Formula & Symmetry & Functional & Cell volume per atom [A^3/atom] \\
\hline
Mg$_{2}$AlSn & No. 139 & PBEsol & 21 \\